Calculations on the gas-phase dissociative electron attachment e⁻ + NiOCl → NiCl + O⁻ with r²SCAN-D4//ωB97X-D3(BJ) (remark: not checked against measurements) yield a thermochemical threshold energy at 0 K of 2.78 eV.
Calculations on (0001) cleavage through a layer of interstitial H in Co (P6$_{3}$/mmc) (9.56 H per nm² or 1 per 2 primitive cells of the plane, neutral cell, cut between atomic planes 1.98 Å apart) with PBEsol yield a largest atomic magnetic moment (at a rigid opening of 2.2 Å) of 1.76 μB and a largest atomic magnetic moment (rigidly separated, far apart) of 1.76 μB.
Calculations on Ge on Si's site next to Mg on Si's site in α-quartz SiO2 (P3221) (charge -2) with r²SCAN yield a Bader charge of O (one atom 3.1 Å from the defect's centre, the higher in value of 2 sorts there) of -1.49 e, a Bader charge of Si (mean over 2 atoms 3.5 Å from the defect's centre) of 3.24 e, a Bader charge of O (one atom 3.7 Å from the defect's centre) of -1.63 e, a Bader charge of Si (one atom 3.8 Å from the defect's centre) of 3.23 e, a Bader charge of Si (one atom 3.9 Å from the defect's centre) of 3.25 e and a Bader charge of Si (one atom 4.0 Å from the defect's centre) of 3.23 e.
Calculations on *AlH$_{3}$ → *AlH$_{2}$ + *H over Rh(111) with r²SCAN+rVV10//rev-vdW-DF2 (remark: the same calculation in rev-vdW-DF2 missed its lab check; the slab's lower magnetic state isn't used) yield an activation barrier from the adsorbed reactant of 0.05 eV and an energy of the transition state relative to the gas-phase reactant of -4.19 eV.
Calculations on an O atom (neighbours Zn at 1.91 Å (which has 4 O), In at 2.05 Å (5 O), In at 2.26 Å (6 O)) in amorphous InGaZnO_x (In/Ga/Zn molar ratio 1/1/2) (defect-free, quenched sample 1, 1 eV broadening, energy scale calibrated to ZnO's measured peak) with r²SCAN with half a core hole (remark: such values missed their lab check; a learned potential made the glass) yield a peak energy of the O K-edge absorption (5th of 5 peaks) of 546.7 eV.
With r²SCAN, we obtain for a Na interstitial defect in cubic diamond (C) (charge +1) a distance from Na to C (the 4 nearest C) of 1.73 Å, a stretching force constant between Na and C (the 4 nearest C) of 28.2 eV/Å², a distance from Na to C (the 5th to 10th nearest C) of 1.91 Å and a stretching force constant between Na and C (the 5th to 10th nearest C) of 14.9 eV/Å².
Calculations on an O atom (neighbours Ga at 1.95 Å (which has 5 O), Ga at 2.05 Å (5 O), In at 2.19 Å (5 O), In at 2.29 Å (6 O)) in amorphous In-Ga-Zn oxide (In:Ga:Zn = 2:2:1) (defect-free, quenched sample 7) with r²SCAN (remark: not checked against measurements; a learned potential made the glass) yield an initial-state O 1s binding-energy shift (relative to its element's mean in the defect-free film) of -0.09 eV.
With r²SCAN, we obtain for an O atom (bonded to 1 In, 1 Ga and 2 Zn; 3.72 Å from the defect) at interstitial H (charge -1; as a hydroxyl; nearest metals Ga at 2.5 Å, Ga at 2.6 Å, Zn at 2.6 Å, In at 2.7 Å and Ga at 2.8 Å) in a-InGaZnO$_{4}$ cooled at a rate of 270 × 10¹² K/s (remark: such values missed their lab check; a learned potential made the glass; it may ionize in a larger cell; metals trap two of the electrons, and in HSE06 such forms are almost never as stable as charge +1; includes a lasting rearrangement of the glass) a quadrupole coupling C_Q of ¹⁷O of -3.92 MHz and a field-gradient asymmetry η of 0.34.
Calculations on a Ti-on-Cd substitution in wurtzite CdS with G0W0 from r²SCAN + r²SCAN+rVV10 relaxation energies (remark: less sure for a partly filled d or f shell; not converged with the cell's size; not checked against measurements) yield a transition level above valence band (+2/+1) of 1.37 eV.
Calculations on Al(iPr-amd)I2 adsorbed on Al-terminated θ-CuAl2(001) (iPr-amd: N,N'-diisopropylacetamidinate) with optB88-vdW//rev-vdW-DF2 (remark: the same calculation in rev-vdW-DF2 missed its lab check; some starts fell apart, so it may be short-lived) yield an adsorption energy (negative if bound) of -1.47 eV and a formation energy (against Al(s), CH4(g), NH3(g), HI(g) and H2(g)) of 1.43 eV.
Calculations on interstitial F in amorphous In-Ga-Zn-O with an In:Ga:Zn atomic ratio of 2:1:3 (at a site where it rests at charge -1 as a fluoride ion, with F bonded to Ga at 1.86 Å, In at 2.23 Å, Fermi level at the conduction band minimum, against ½F2) with DD-PBE0 (remark: a learned potential made the glass; not checked against measurements; one site in one model) yield a formation energy (charge -1) of -3.48 eV.
Calculations on AlB2-type MgB$_{2}$ (P6/mmm) with PBEsol + Boltzmann transport (remark: the same calculation in r2SCAN missed its lab check; the phonons aren't converged) yield a phonon-limited resistivity at 295 K (along a) of 5.75 μΩ cm, a phonon-limited resistivity at 295 K (along c) of 5.35 μΩ cm and a phonon-limited resistivity at 295 K (averaged over directions) of 5.61 μΩ cm.
Calculations on gaseous TeCl(NHMe) (name: chloro(methylamido)tellurium) with ωB97M-V//ωB97X-D3(BJ) (remark: not checked against measurements; spin-contaminated) yield an anion vertical detachment energy of 3.06 eV.
With RPBE//rev-vdW-DF2, we obtain for the reaction Ir(EtCp)(CO)2* + O* → Ir(EtCp)(CO)* + CO2* on Ir(111) (remark: this method puts whole depositions too far uphill) a reaction energy (each species adsorbed separately) of -0.82 eV.
Calculations on the etch step *AuBr + *Br → AuBr2(g) (the Au is an adatom, and takes Br from the terrace) on Au(111) with a terrace Br density of 3.4 per nm² (1.16 nm² cell) with r²SCAN+rVV10 (remark: the open-shell product is less sure) yield a zero-point correction to the reaction energy (to the separated products) of -0.01 eV.
Calculations on the elementary step C$_{2}$H$_{2}$* → CHC* + H* on the Al-terminated (110) surface of γ-TiAl with r²SCAN+rVV10//rev-vdW-DF2 (remark: not checked against measurements; the slab's lower magnetic state isn't used) yield a reaction energy (each species adsorbed separately) of -0.37 eV.
Calculations on a Hf atom (in C6H18HfN3; bonded to 3 N, and to O and 2 Ru of the surface) of the adsorbed product of the step Hf(NMe2)4 → Hf(NMe2)3* + NMe2* on Ru(0001) slab with an ordered (2×2) overlayer of O adatoms in threefold hcp positions (¼ monolayer) (coverage 0.99 per nm²) with PBEsol ΔSCF on r²SCAN+rVV10 geometries (remark: not checked against measurements; the product may have lower forms; less sure for a transition metal in a compound) yield a core-level Hf 4f7/2 binding-energy shift (relative to Hf bonded to 4 N in gaseous Hf(NMe2)4, after adding the adsorbate-free surface's work function) of 0.24 eV.
With rev-vdW-DF2 with HSE06 band edges, we obtain for an Al-on-Pb substitution in Pb$_{2}$ZrTiO$_{6}$ (R3m) (on the 3a site with 9 O neighbours at a mean 2.77 Å, with the pure elements as reservoirs) (remark: not checked against measurements) a formation energy with Fermi level in mid gap of -1.96 eV and a most stable charge with Fermi level in mid gap of 1 e.
With transition-state theory on r²SCAN+rVV10, we obtain for the reaction S (adatom) + Si (top layer) → S (top layer) + Si (adatom) (an adatom's exchange into the top layer) on clean Si(001)-2×1 (2.36 nm² cell) (remark: not checked against measurements; a bare dimer is flat rather than buckled in some state; its electronic state is in doubt) a log10 of the rate constant of crossing the barrier in s⁻¹ (400 °C) of -1.8, a log10 of the rate constant of crossing the barrier in s⁻¹ (600 °C) of 1.6, a log10 of the rate constant of crossing the barrier in s⁻¹ (800 °C) of 3.8 and a log10 of the rate constant of crossing the barrier in s⁻¹ (1000 °C) of 5.2.
Calculations on a substrate-free Hf$_{0.5}$Zr$_{0.5}$O$_{2}$ film 6 cation layers thick, cut parallel to the (110) plane of the tetragonal P42/nmc crystal (indexed on a 3.6 × 3.6 × 5.2 Å cell, Hf and Zr in alternate planes, with 1 HCl taken up on each face per 26 Å² cell) with r²SCAN+rVV10 (remark: not checked against measurements; it may have no barrier to the lower form; only metastable) yield a surface stress along the cell's 5.06 Å edge (positive if tensile) of -3.63 N/m, a surface stress perpendicular to the cell's 5.06 Å edge (positive if tensile) of -2.60 N/m and a magnitude of the shear surface stress along the cell's 5.06 Å edge of 0.01 N/m.
With RPBE//rev-vdW-DF2, we obtain for N-covered Cu(111) surface (atomic N adlayer) (0.9 nm² cell) (remark: the surface itself rearranges; at best metastable in rev-vdW-DF2; may be far too high, as forms that rebuild the surface were set aside) a mean formation energy per adsorbate (8.9 per nm², against N2(g)) of 1.67 eV and a mean formation energy per adsorbate (11.1 per nm², against N2(g)) of 1.93 eV.
Calculations on the reaction [C5H7O2]* + Mo(MeCp)(CO)2(NO) → [C5H7O2]Mo(MeCp)(CO)(NO)* + CO (Mo(MeCp)(CO)2(NO) = dicarbonyl(methylcyclopentadienyl)(nitrosyl)molybdenum) at a full inhibitor layer of acetylacetone (enol) (bound by Hacac + OH* → C5H7O2* + H2O; 3.6 per nm²), less one molecule per cell, on a-Al$_{2}$O$_{3}$ slab with 7.2 surface OH per nm² (1.11 nm² cell) with r²SCAN+rVV10 (remark: an unconfirmed saddle; one patch of a glass that a learned potential made; the slab has a lower form) yield a reacting Mo-O distance at the transition state of 2.51 Å and a reacting Mo-C distance at the transition state of 2.66 Å.
With a mean-field microkinetic model on RPBE//rev-vdW-DF2 (worse than guessing on published processes), we obtain for thermal ALD of Ni2Si on Ni-terminated δ-Ni2Si(100) (axes b < a < c) from NiCp2, then SiH2Cl2 (doses: 10 Pa for 2 s then 100 Pa for 10 s, with 5 s purges) (remark: this model missed its lab check; the model has no sink for the precursor's carbon, so any that stays limits growth; some by-products' volatility is assumed; no growth of Ni2Si; that may be false, as this functional puts deposition too far uphill) a net Ni growth per cycle (100 °C) of 0.00 atoms/nm², a net Si growth per cycle (100 °C) of 0.00 atoms/nm², a net Ni growth per cycle (200 °C) of 0.00 atoms/nm², a net Si growth per cycle (200 °C) of 0.00 atoms/nm², a net Ni growth per cycle (300 °C) of 0.00 atoms/nm² and a net Si growth per cycle (300 °C) of 0.00 atoms/nm².
With scalar-relativistic r²SCAN, we obtain for an isolated pair of neutral Pd and Sb atoms (lowest electronic state found) a highest occupied orbital energy (1.4 Å apart) of -5.08 eV, a highest occupied orbital energy (1.5 Å apart) of -4.91 eV, a highest occupied orbital energy (1.6 Å apart) of -4.81 eV, a highest occupied orbital energy (1.8 Å apart) of -4.65 eV, a highest occupied orbital energy (2 Å apart) of -4.71 eV and a highest occupied orbital energy (2.2 Å apart) of -4.84 eV.